Simulation summary

* orthorhombic EuAl2Ge (space group Pnma, No. 62): r2SCAN meta-GGA NN Al–Ge separation 2.49 Å, Al–Al nearest-neighbor distance 2.61 Å, NN Eu–Ge separation 3.14 Å
* CrFe3 (space group Pm-3n): HSE06 hybrid DFT calculated VBM–CBM gap 0.00 eV
* orthorhombic ScPtCu2 (space group Pmmn, No. 59): r2SCAN meta-GGA average Bader volume per Sc atom 9.8 Å3, average Bader volume per Pt atom 21.6 Å3, average Bader volume per Cu atom 13.5 Å3
* monoclinic iron oxyfluoride (space group P21, No. 4): r2SCAN+U shifted to the HSE06 gap refractive index along the a axis at 589 nm 2.04, refractive index along the b axis at 589 nm 2.11, index of refraction for c-polarized light (589 nm) 2.13
* orthorhombic Y3Mn2Sn7 (space group Cmmm, No. 65): r2SCAN meta-GGA net magnetic moment μ 0.00 μB per atom
* triclinic C26H36N2O6P2 (space group P-1, No. 2): HSE06 hybrid DFT calculated VBM–CBM gap 5.56 eV
* triclinic K2Zn(H2P2O7)2·2H2O (space group P-1, No. 2): r2SCAN with spin–orbit coupling spin-splitting energy ΔE (VB) 0.00 meV, α (VB spin splitting) 0.00 eV Å, conduction-band spin splitting Δc 0.00 meV, coefficient α of the linear-in-k spin splitting in the conduction band 0.00 eV Å
* tetragonal FeRh3 (space group I4/mmm, No. 139): r2SCAN meta-GGA V/N 13.5 Å³ per atom